Calculated properties

With r2SCAN+rVV10, we obtain for CoSbTe (P2/m) a bulk modulus of 101 GPa. With DFT-r2SCAN, we obtain for tetragonal MoCd$_8$Zn$_7$Si$_{16}$P$_{32}$ (I$\bar{4}$, #82) a total magnetic moment per atom of 0.1 μB per atom. Calculations on rhombohedral Sb$_2$TeI (R$\bar{3}$m, #166) with DFT-HSE06 yield a computed direct band gap of 0.50 eV. Calculations on tetragonal Hf$_2$AuSb$_3$ (P$\bar{4}$m2, #115) with DFT-r2SCAN yield a total magnetic moment per atom of 0.0 μB per atom. With r2SCAN0, we obtain for triclinic Ba$_7$HgAl$_{16}$O$_{32}$ (P1, #1) a total magnetic moment per atom of 0.0 μB per atom. Calculations on rhombohedral Mn$_6$Fe$_7$(02$\bar{2}$1) (R$\bar{3}$m, #166) with DFT-r2SCAN yield a specific surface energy of 2.2 J/m². With DFT-r2SCAN, we obtain for trigonal NaIr$_2$O$_6$(0001) (P$\bar{3}$1m, #162) a specific surface energy of 0.3 J/m². With r2SCAN, against HSE06's band edges, we obtain for a Ga interstitial defect in pyrochlore Ca$_2$Ta$_2$O$_7$ a depth of the deepest CTL from the closest band edge of 0.80 eV. With r2SCAN+rVV10, we obtain for rhombohedral VCl$_3$·6H$_2$O (R$\bar{3}$c, #167) (remark: the magnetic order is undecided) a max. atomic moment of 1.55 μ_B, a net magnetization of 0.10 T and a ferromagnetic stabilization energy relative to the lowest competing magnetic order of 0.0 meV per magnetic atom. With r2SCAN+rVV10, we obtain for Rb3Cu8Se6 (C2/m) a shear modulus of 20 GPa and an E of 52 GPa. With DFT-r2SCAN, we obtain for tetragonal Ag$_2$CdO$_4$ (I4$_1$/amd, #141) a mass per unit volume of 6.47 g cm⁻³, a decomposition energy ΔE$_d$ (compound minus competing phases) of 115 meV atom⁻¹ and an E$_{coh}$ of 2.93 eV atom⁻¹. Calculations on the (20-23) surface of NbSn (P63/mmc) with DFT-r2SCAN (remark: perhaps lowered by a distortion) yield a specific surface energy of 0.9 J/m².